DFT results

MS2 predicts that rock-salt NaBr in Fm-3m has a K<sub>0</sub> of 23 GPa. When NaBr (Fm-3m) is measured, the bulk modulus is 20 GPa (NaCl type, mean cation polyhedral modulus, equals crystal's by symmetry).